Computed values

Q: What does HISS give for the (001) surface of KAs (P212121) (5.8 Å film) (remark: doubtful: it includes the strain energy of another functional's geometry)?
A: The surface energy is 0.2 J/m2.